We ran one-shot HSE06 on r²SCAN+rVV10 orbitals and geometries on a t-HfO₂ (101) slab in vacuum (P42/nmc, 10 cation layers) (indexed on a 3.6 × 3.6 × 5.2 Å cell, bare) (remark: this method missed its lab check; the k-mesh can miss a band edge) and found that its ionisation energy from the bulk band edge (mean of both faces) is 8.33 eV.

We ran r²SCAN+rVV10 on a t-ZrO₂ (110) slab in vacuum (P42/nmc, 6 cation layers) (indexed on a 3.6 × 3.6 × 5.2 Å cell, with 3 H2O taken up on each face per 26 Å² cell) (remark: the same calculation in HSE06 missed its lab check; some molecules are loosely bound and turn easily; sensitive to the arrangement of H; the k-mesh can miss a band edge) and found that its ionisation energy from the bulk band edge (mean of both faces) is 6.18 eV.

We ran one-shot HSE06 on r²SCAN+rVV10 orbitals and geometries on a free-standing (110) film of 4 cation layers cut from tetragonal (P42/nmc) Hf0.5Zr0.5O2 (indexed on a 3.6 × 3.6 × 5.2 Å cell, Hf and Zr in alternate planes, with 2 × (O replaced by 2 F) on each face per 26 Å² cell) (remark: not checked against measurements; the film left that phase as it relaxed, and what it became depends on the search; the k-mesh can miss a band edge) and found that its mean IE of the two faces is 8.51 eV, its electron affinity averaged over both surfaces is 2.82 eV and its theoretical E_g (counting any surface states) is 5.7 eV.